According to r2SCAN, monoclinic MnNi₂Zn₂ (C2/m, No. 12) has a bulk modulus K of 146 GPa.
At the r2SCAN+rVV10 level, monoclinic RbEuAsS₃ (P2₁/c, No. 14) shows an energy above hull (E_hull) of 12 meV atom⁻¹, a cohesive energy (E_coh) of 3.95 eV per atom and a density ρ of 4.32 g/cm^3.
At the r2SCAN level, Ti4GaN2 (Cmcm) shows a V_zz(Ga) of 4.68 ×10²¹ V/m², a η_Q(Ga) of 0.02, an abs(C_Q) for Ga of 19.4 MHz, a highest Ga NQR frequency of 9.69 MHz, a V_zz(N) of -0.84 ×10²¹ V/m² and a η_Q(N) of 0.56.
At the r2SCAN+rVV10 level, monoclinic C₇H₉N₃O (P2₁/c, No. 14) shows a carbon 2p occupation number per atom of 2.7, a centroid of the occupied C 2p PDOS (E_VBM = 0) of -5.43 eV, a hydrogen 1s occupation number per atom of 0.6, a centroid of the occupied H 1s PDOS (E_VBM = 0) of -7.10 eV, an oxygen 2p occupation number per atom of 4.7 and a centroid of the occupied O 2p PDOS (E_VBM = 0) of -3.63 eV.
At the r2SCAN level, trigonal Ni₂IrZn₆ (P-3m1, No. 164) shows an interband contribution to ε_2 at 0.5 eV of 79, an interband contribution to ε_2 at 0.75 eV of 58, an interband contribution to ε_2 at 1 eV of 35, an interband contribution to ε_2 at 1.25 eV of 28, an interband contribution to ε_2 at 1.5 eV of 22 and an interband contribution to ε_2 at 2 eV of 19.
At the r2SCAN+U level, rhombohedral RbTl₂V₃F₁₂ (R-3m, No. 166) shows an average net Bader charge per Rb atom of 0.91 e, an average net Bader charge per Tl atom of 0.90 e, an average net Bader charge per V atom of 2.13 e and an average net Bader charge per F atom of -0.76 e.
According to r2SCAN+U, Ba3Ti3O8 (P-1) has an electron effective mass m* of 1.30 mₑ.
According to r2SCAN, D022 NbGa₃ has a product of resistivity and electron mean free path along the least favourable axis of 59.3 ×10⁻¹⁶ Ω m².
At the r2SCAN+U+rVV10 level, trigonal VBrCl (P3m1, No. 156) shows an electron density-of-states effective mass of 10 mₑ, an effective density of states for electrons at T = 300 K of 8.3e+20 cm^-3, a separation between the lowest conduction band and the next one of the same spin of 0.00 eV, a hole mass of 11 mₑ, a density-of-states mass m_d* for holes of 16 mₑ and an effective valence band density of states (300 K) of 1.6e+21 cm^-3.
According to r2SCAN+rVV10, tetragonal Ba₄LaSe₅ (I4/mmm, No. 139) has a mean Bader basin volume V_Bader of Ba of 27.9 Å3, a mean Bader basin volume V_Bader of La of 25.9 Å3 and a mean Bader basin volume V_Bader of Se of 40.8 Å3.
At the r2SCAN level, cubic MnRuPtAl (F-43m, No. 216) shows a log-log slope of magnetic moment versus volume of 0.45 and a bulk modulus (K) of 206 GPa.
According to HSE06, monoclinic BaSiAs₂ (C2/c, No. 15) has a computed E_gap of 1.23 eV.
According to r2SCAN+rVV10, monoclinic NaPb₂InCl₈ (P2/m, No. 10) has a lead 6s occupation number per atom of 2.0, a centroid of the occupied Pb 6s PDOS (E_VBM = 0) of -5.96 eV, a lead 6p occupation number per atom of 1.2, an indium 5s occupation number per atom of 0.8, a centroid of the occupied In 5s PDOS (E_VBM = 0) of -6.71 eV and an indium 5p occupation number per atom of 1.4.
At the r2SCAN+rVV10 level, Cu2ScSb2O4Se2 (I4/mmm) shows a V_zz(O) of 5.98 ×10²¹ V/m², a η_Q(O) of 0.87, an abs(C_Q) for O of 3.70 MHz and a highest O NQR frequency of 1.00 MHz.
According to r2SCAN, rhombohedral Ta₂MnCo₃ (R-3m, No. 166) has an unscreened plasma energy of the conduction electrons of 2.84 eV, a lowest of the three principal unscreened plasma energies of 2.56 eV, a lowest plasmon energy of 18.89 eV, a plasmonic figure of merit −ε′/ε″ at 633 nm of 0.15, an α_s (opaque sample) of 37 % and a daylight transmission at 10 nm thickness of 16 %.
According to r2SCAN+U shifted to the HSE06 gap, triclinic SrMnNpO₅ (P-1, No. 2) has a refractive index at 589 nm at 22° to the c axis of 2.18, a real part of the refractive index at 589 nm with the electric field 41° off the a axis of 2.37 and a RI at 589 nm (vibration direction 10° from b) of 2.43.
At the HSE06 level, Cu2CdO4 (I41/amd) shows a computed E_gap of 2.41 eV.
At the r2SCAN level, CuAlGe2S6 (C2/c) shows a V_zz(Cu) of -1.13 ×10²¹ V/m², a η_Q(Cu) of 0.36, an abs(C_Q) for Cu of 6.03 MHz, a highest Cu NQR frequency of 3.08 MHz, a V_zz(Al) of 0.99 ×10²¹ V/m² and a η_Q(Al) of 0.92.
At the r2SCAN level, W2Ga2Al7 (C2/m) shows a G-modulus of 55.4 GPa, a modulus of elasticity of 144 GPa, a Poisson's ratio of 0.30, a density ρ of 6.56 g/cm^3, a bulk modulus (K) of 120 GPa and an elastic anisotropy index Aᵁ of 0.98.
According to r2SCAN+rVV10, monoclinic K₂GaP₂ (P2₁/c, No. 14) has a P–P nearest-neighbor distance of 2.21 Å, a shortest Ga–P bond length of 2.27 Å and a shortest K–P bond length of 3.17 Å.
According to r2SCAN+rVV10, monoclinic La₆Sb₂PSe₃ (C2/m, No. 12) has a mean Bader basin volume V_Bader of La of 23.7 Å3, a mean Bader basin volume V_Bader of Sb of 41.6 Å3, a mean Bader basin volume V_Bader of P of 33.9 Å3 and a mean Bader basin volume V_Bader of Se of 34.6 Å3.
At the r2SCAN level, CrFe4Co (P4/mmm) shows a lightness in the CIE L*a*b* color space of 78, a CIELAB a* of 3, a CIELAB b* of -3 and a C*_ab of 4.
According to r2SCAN+U, monoclinic CeAc₂CoO₆ (P2₁/c, No. 14) has an E_f of -3.17 eV per atom.
At the r2SCAN+U level, orthorhombic RaNiCm₂O₅ (Immm, No. 71) shows a m_h* (∥ c) of 2.2 mₑ, an effective mass of holes in the b direction of 3.8 mₑ and an effective mass of holes in the a direction of 4.6 mₑ.
According to r2SCAN, tetragonal FeNi₂Zn (I4/mmm, No. 139) has a V_zz(Fe) of -0.20 ×10²¹ V/m², a η_Q(Fe) of 0.00, a V_zz(Ni) of -2.08 ×10²¹ V/m², a η_Q(Ni) of 0.00, an abs(C_Q) for Ni of 8.16 MHz and a highest Ni NQR frequency of 4.08 MHz.
At the r2SCAN+U level, triclinic BaSr₃Co₄O₁₂ (P1, No. 1) shows a V_zz(Ba) of 12.0 ×10²¹ V/m², a η_Q(Ba) of 0.09, an abs(C_Q) for Ba of 68.5 MHz and a highest Ba NQR frequency of 34.3 MHz.
At the r2SCAN shifted to the HSE06 gap + spin-orbit coupling level, CaBi3O(PO4)3 (P21/m) shows a n_∞ of 1.95, an ε_∞ of 3.81, an index of refraction at 589 nm of 2.02, a long-wavelength birefringence of 0.075, an optical anisotropy Δn (589 nm) of 0.095 and an Abbe value of 18.
According to r2SCAN, Ca2Co2GeC (Immm) has a shortest Co–C bond length of 1.75 Å, a shortest Co–Ge bond length of 2.33 Å and a shortest Ca–C bond length of 2.58 Å.
According to r2SCAN, tetragonal Sr₄IrAu (P4/mmm, No. 123) has an interband contribution to ε_2 at 3 eV of 4.1 and an interband contribution to ε_2 at 5 eV of 4.2.
According to r2SCAN+U, A-site-ordered perovskite DyCu₃Fe₄O₁₂ has a M_tot (excl. 4f) of 0.00 μB per formula unit.
At the r2SCAN level, rhombohedral Ca₂Au₁₅In₂ (R-3m, No. 166) shows an orbital-resolved DOS at E_F for Ca 3d (eV⁻¹ per Ca atom) of 0.28, an orbital-resolved DOS at E_F for Au 5d (eV⁻¹ per Au atom) of 0.11, an orbital-resolved DOS at E_F for In 5s (eV⁻¹ per In atom) of 0.065 and an orbital-resolved DOS at E_F for In 5p (eV⁻¹ per In atom) of 0.87.
According to r2SCAN+rVV10, monoclinic C₁₀H₁₆BrCuN₄Se₂ (C2/c, No. 15) has an average net Bader charge per N atom of -1.32 e, an average net Bader charge per H atom of 0.09 e, an average net Bader charge per Cu atom of 0.37 e, an average net Bader charge per C atom of 0.45 e, an average net Bader charge per Se atom of -0.16 e and an average net Bader charge per Br atom of -0.67 e.